## Y3Al4Ge2 (P-62m)
DFT (r2SCAN) results
lattice constant a: 7.096 Å
lattice constant c: 4.180 Å
density: 4.736 g/cm³
mean distance to the nearest neighbour: 2.767 Å

## LaIBr2 (Cmc21), +2% uniaxial strain along [100]
rVV10 results
remark: without LO-TO splitting
top optical phonon: 153 cm-1

## Zn2SnGeN4 (I-4)
mTASK results
theoretical smallest direct gap: 1.573 eV

## Fr2NaAlF6 (Fm-3m)
PET-MAD-S 1.6 (machine-learned potential) results
energy of formation: -3.35 eV/atom

## PbTiF6 (Fm-3m)
vdW-DF-cx results
theoretical band gap: 4.09 eV

## AlGeSb (R-3m)
DFT-PBEsol results
density of states within about 0.2 eV of the Fermi level: 0.104 states/eV per atom
shear modulus (Hill average): 26.60 GPa
Young's modulus (Hill average): 68.54 GPa
elastic constant C11: 87.96 GPa
elastic constant C12: 35.79 GPa
elastic constant C13: 31.93 GPa

## Li4CdN2 (R-3m)
DFT-PBEsol results
lowest optical phonon at the zone centre (negative if imaginary): 156.9 cm⁻¹
mean electronic relative permittivity: 6.771
long-wavelength refractive index (mean over directions): 2.602

## TiP2O6F2 (P-3m1)
r2SCAN+D3(BJ) results
remark: without LO-TO splitting
top optical phonon: 1174 cm-1

## CdAlBiTe (R3m)
DFT-PBEsol results
bulk modulus: 42 GPa

## NbPtAl2 (P4/mmm), +1.5% axial strain in the [001] direction
HISS results
density of states within about 0.2 eV of the Fermi level: 0.340 states/eV per atom
mean Fermi velocity: 5.540 10⁵ m/s

## wurtzite-derived Zn3MoN4, ε_biax = -3% in the (001) plane
DFT-PBEsol results
static permittivity: 13.9

## Sr4Ir2Pt2C3N (Fmmm)
DFT (r2SCAN) results
volume: 19.5 Å³/atom